Simulation summary

a-InGaZnO4, O atom (neighbours Ga at 1.86 Å (which has 4 O), Zn at 1.98 Å (4 O), Zn at 2.24 Å (4 O), In at 2.25 Å (5 O); 2.43 Å from the defect) at an O vacancy (charge +2; the missing O was bonded to 2 In, 1 Ga and 1 Zn; nearest metals Ga at 2.1 Å, In at 2.4 Å, Zn at 2.6 Å, In at 2.8 Å and Zn at 3.2 Å)
functional: r2SCAN with half a core hole
remark: such values missed their lab check; a learned potential made the glass; includes a lasting rearrangement of the glass
O K-edge absorption onset shift relative to the same atom without the defect: 0.13 eV
shift of the intensity-weighted mean energy of the O K-edge absorption vs. the same atom with the defect absent: -0.32 eV

non-crystalline In–Ga–Zn oxide with [In]:[Ga]:[Zn] = 4:1:1, O atom (bonded to 4 In; 2.96 Å from the defect) at an O vacancy holding one H (charge +1; as H on metal; the missing O was bonded to 3 In and 1 Zn; nearest metals Zn at 1.9 Å, In at 2.1 Å, In at 2.2 Å, In at 2.4 Å and In at 3.6 Å)
functional: r²SCAN
remark: not checked against measurements; a learned potential made the glass; without the cell's charged background, about 0.2 eV higher per unit of positive charge; with the core hole its sign may differ
O 1s BE shift (initial state only) vs. mean O BE of the defect-free film: 0.23 eV
defect-induced initial-state shift in the O 1s binding energy of the same atom: 0.17 eV

the aqueous cleavage of the Y-O bond of Y(OH)2(H2O)-OSi(OH)3 (a cluster model of a silicate of Y) by HF with H3O⁺, 3 further explicit waters, etchant at 1 mol/L, its parts already together, an alternative to the lowest path found, a path on which the metal first binds the new group
functional: r2SCAN-D4/SMD//B3LYP-D4
remark: this method missed its lab check; the metal has fewer neighbors than in many solids, so may react far more easily than its film; the metal may hold too few waters; ωB97M-V's barriers on metals are below measured ones; forms with a further bridge, which can be much lower, were left out
Gibbs free energy barrier at 25 °C (largest rise from the reactants or any preceding minimum): 48.5 kJ/mol

vapor-phase elimination of atomic F from IrO2F2 to give IrO2F
functional: r2SCAN-D4//ωB97X-D3(BJ)
remark: not checked against measurements
bond dissociation energy D_0: 2.54 eV

gas-phase dissociation SnH2(thf) → SnH(thf) + H, thf: tetrahydrofuran
functional: r2SCAN-D4//ωB97X-D3(BJ)
remark: not checked against measurements
bond dissociation energy D_0: 2.69 eV

(001) face of bare monoclinic WO3, ordered monolayer of the thiol C12H10S (R-SH → RS* + H*, R = biphenyl-4-yl, H* on a surface anion), 2-molecule cell, 3.69 molecules/nm²
functional: r2SCAN+rVV10 on rev-vdW-DF2 geometries
remark: not checked against measurements; protons moved, so the layer isn't quite the equation's product
energy change per molecule on reaction of the gas with the uncoated surface (negative if energy is released): -1.47 eV

rhodium, Mo–vacancy pair (V_{Rh}–Mo_{Rh}), minimum-energy geometry along the jump path
functional: RPBE
remark: the same calculation in PBEsol missed its lab check
minimum principal component of the elastic dipole tensor (positive = expansive): -5.3 eV
middle principal value of the elastic dipole tensor P_ij (positive = expands the crystal): -5.3 eV
maximum eigenvalue of the elastic dipole tensor P_ij (positive = expansive): -5.1 eV

amorphous SiO2 film surface with an areal OH density of 4.1/nm², reaction MoOF4 → MoOF3* + F* at a full inhibitor layer of acetic acid (bound by AcOH + OH* → C2H3O2* + H2O; 3.4 per nm²), less one molecule per cell,, 1.45 nm² slab cell, gas phase at 10 Pa
functional: transition-state theory on ωB97M-V//r2SCAN+rVV10
remark: not checked against measurements; one patch of a glass that a learned potential made; the slab has a lower form; with estimated vibrations
log10(k/s⁻¹) from the adsorbed state at 400 °C: 1.7

tantalum carbide in Fm-3m, Pt incorporated on the C sublattice (Pt_{C}), chemical potentials bounded by the elemental phases or spontaneous vacancy formation, competing compounds not considered
functional: PBEsol on r2SCAN geometries
remark: not checked against measurements
heat of solution of bulk platinum at the Ta-rich limit: 3.72 eV
heat of solution of bulk platinum at the C-rich limit: 4.15 eV

LuOsB2 in Pnma, r2SCAN structure, axes b < a < c
functional: LAK + Boltzmann transport with a constant mean free path
remark: not checked against measurements
transverse orbital magnetoresistance Δρ/ρ at Bλ = 100 T nm (averaged over three axes): 1.9 %
transverse orbital magnetoresistance Δρ/ρ at Bλ = 1000 T nm (averaged over three axes): 54 %
longitudinal orbital MR (three-axis average, field × mean free path = 100 T nm): 1.1 %
longitudinal orbital MR (three-axis average, field × mean free path = 1000 T nm): 18 %

Sb in place of one Cu atom 5.4 Å below the Cu(100) surface
functional: rev-vdW-DF2
height h of Sb above the top atoms of the bare surface: -5.28 Å
off-centre displacement of the antimony atom: 0.08 Å
shortest d(Sb–Cu): 2.62 Å
Sb Bader charge: 0.16 e
maximum atomic displacement d_max in the host: 0.19 Å

gallium phosphide, N interstitial defect (N_{i}), minimum-energy geometry along the jump path
functional: PBEsol
remark: not checked against measurements
defect relaxation volume for q = 0: 10.5 Å^3

gaseous SbEt, name: ethylantimony
functional: ωB97X-D3(BJ)
zero-point energy: 1.764 eV
lowest vibrational frequency in the harmonic approximation: 214 cm^-1
highest normal-mode frequency (harmonic): 3134 cm^-1

one Al atom on free-standing monolayer 1H-MoS2 with two neighbouring empty S columns
functional: r2SCAN+rVV10
remark: not checked against measurements; a trap on the path costs more to leave; leaving the opening costs more
penetration barrier through the sheet from the landing site: 0.79 eV

silicon, complex of a Si interstitial and a substitutional In impurity (Si_{i}–In_{Si}), charge 0, spin 1/2, about Cs symmetry, nucleus: Si with 6 Si at 2.46 to 2.80 Å and 1 In at 2.52 Å, part of the defect and with the most spin
functional: HSE06
remark: probably depends on the cell's size; the isotropic part lacks core polarization
eigenvalue of A(²⁹Si) closest to zero: -8.68 MHz
²⁹Si hyperfine parameter A_2 (principal values ordered by magnitude): -8.72 MHz
²⁹Si HF tensor principal value A_ii (largest in magnitude): -68.1 MHz

Mg and Ta co-doped wurtzite AlN (16.7% and 8.33% of cation sites, respectively), fully relaxed, one Al36Mg8Ta4N48 SQS, lowest unconstrained polarization switching pathway found for 48 f.u.
functional: HSE06 on r2SCAN+rVV10 geometries
calculated band gap E_g (at the transition state): 3.00 eV